rev-vdW-DF2//r2SCAN+rVV10 run on fluorinated β-Ga2O3(010), with 2.9 terminal F and 8.7 bridging F per nm², etch step HF(g) → F (on 1 Ga) + H (on 1 O) (HF splitting its H-F bond, starting over Ga and O), 1.37 nm² surface cell (remark: not checked against measurements; the surface is metastable, as it has a lower form) finished: reactant adsorption energy (negative if bound) = -1.16 eV, energy change on forming the product from the separated reactants = -0.39 eV, energy of the same dissociation (from the separated reactants to its lowest product found, which may be bonded otherwise than in the equation) = -0.73 eV
rev-vdW-DF2//r2SCAN+rVV10 run on SiO2(101) (α-cristobalite) with 4.9 F nm⁻², ligand transfer F* + Ga(CH3)3 → CH3* + GaF(CH3)2, which hands CH3 to a top Si atom (originally bonded to 3 O and 1 F), 1.63 nm² surface cell (remark: not checked against measurements) finished: adsorption energy before reaction (negative if bound) = -0.32 eV, reaction energy from the separated reactants to the separated products = -0.07 eV, energy change from the separated reactants to the products as adsorbed, desorption not included = -0.26 eV, energy to desorb the gaseous product = 0.19 eV
HSE06-D3(BJ)//r2SCAN+rVV10 run on Cl-covered Si(110), reaction GeH4(g) + Cl* → GeH3* + HCl(g) (exchange with a surface group; the two bonds swap partners) at a surface Si atom, 1.25 nm² cell (remark: not checked against measurements; includes the strain of a crowded layer) finished: adsorption energy before reaction (negative if bound) = -0.21 eV, reaction energy from separated reactants to separated products = 0.47 eV, E_rxn with the gaseous product still adsorbed, relative to the separated reactants = 2.71 eV
r2SCAN+rVV10 run on β-Si3N4(0001) slab with 6.0 NH2 and 6.0 NH surface sites per nm², reaction N-SiH(NMe2)2* + NH2 → N-Si(NMe2)2* + NH3 (hydrogen abstraction by a radical; following N-H* + SiH(NMe2)3 → N-SiH(NMe2)2* + HNMe2; the grafted Si is bonded to one NH of the surface), 1.50 nm² supercell (remark: not checked against measurements; no other adsorption site was searched) finished: reactant adsorption energy (negative if bound) = -0.23 eV
ωB97M-V//r2SCAN+rVV10 run on hydroxylated monoclinic HfO2(-111), with 2.3 terminal OH and 2.3 bridging OH per nm², reaction O-Hf(NEtMe)3* + H2O → O-Hf(NEtMe)2(OH)* + HNEtMe (co-reactant's ligand exchange; following O-H* + Hf(NEtMe)4 → O-Hf(NEtMe)3* + HNEtMe; the grafted Hf is bonded to two O of the surface), 1.31 nm² cell (remark: not checked against measurements) finished: adsorption energy before reaction (negative if bound) = -1.32 eV, reaction energy from separated reactants to separated products = -0.69 eV, energy of reaction from isolated reactants to isolated products, at the best site identified = -0.84 eV, E_rxn with the gaseous product still adsorbed, relative to the separated reactants = -0.78 eV, desorption energy of the volatile product = 0.09 eV
HSE06-D3(BJ)//r2SCAN+rVV10 with a CCSD(T) cluster correction run on otherwise H-covered Si(110), reaction GeCl2(g) → GeCl2* (addition to dangling bonds; the Ge atom bridges the two sites) at two bonded surface atoms (bare Ge and bare Ge), 1.25 nm² cell (remark: not checked against measurements; one of the step's bonds has already formed) finished: adsorption energy before reaction (negative if bound) = -0.82 eV
HSE06-D3(BJ)//r2SCAN+rVV10 run on LaF3(0001), ligand transfer F* + Sn(acac)2 → acac* + SnF(acac), which hands acac to a top La atom (originally bonded to 9 F), 1.33 nm² surface cell (remark: not checked against measurements) finished: adsorption energy before reaction (negative if bound) = -1.62 eV, energy change from the separated reactants to the products as adsorbed, desorption not included = -1.32 eV
HSE06-D3(BJ)//r2SCAN+rVV10 run on amorphous InGaZnO4 with an areal OH density of 6.9 groups/nm², reaction O-H* + SiMe3(NMe2) → O-SiMe3* + HNMe2 (first ligand exchange), 1.16 nm² surface cell (remark: not checked against measurements; one patch of a glass that a learned potential made) finished: adsorption energy before reaction (negative if bound) = -1.07 eV, reaction energy from separated reactants to separated products = -0.99 eV, energy of reaction from isolated reactants to isolated products, at the best site identified = -1.12 eV, E_rxn with the gaseous product still adsorbed, relative to the separated reactants = -1.57 eV, desorption energy of the volatile product = 0.58 eV
HSE06-D3(BJ)//r2SCAN+rVV10 run on AlF3/α-AlF3(01-12) with one AlF3 unit added, ligand transfer F* + BCl3 → Cl* + BFCl2, which hands Cl to the added Al atom (originally bonded to 5 F; already with 2 Cl in place of as many F), 1.92 nm² surface cell (remark: not checked against measurements) finished: adsorption energy before reaction (negative if bound) = -1.03 eV
HSE06-D3(BJ)//r2SCAN+rVV10 run on clean GaAs(001)-c(4×4)β, reaction H2(g) → H* + H* (dissociative adsorption) at the two atoms of one dimer (bare As and bare As), the dimer is the middle one of its block, 1.28 nm² cell (remark: not checked against measurements) finished: adsorption energy before reaction (negative if bound) = -0.06 eV
ωB97M-V//r2SCAN+rVV10 with a CCSD(T) cluster correction run on H-covered 4H-SiC(0001), reaction AlCH3(g) + H* → AlH(CH3)* (insertion in a surface bond) at a surface Si atom, 0.98 nm² surface cell (remark: not checked against measurements) finished: adsorption energy before reaction (negative if bound) = -0.24 eV, E(product) − E(separated reactants) = -1.28 eV
r2SCAN+rVV10 run on Ru(0001) with an ordered (2×2) adlayer of hcp-site O at θ = 1/4, reaction NH3 → NH2* + H* (dissociative adsorption), 1.01 nm² surface cell (remark: not checked against measurements) finished: adsorption energy before reaction (negative if bound) = -1.64 eV, E(product) − E(separated reactants) = -0.47 eV, E_rxn at the most stable site found (product vs. separated reactants) = -1.10 eV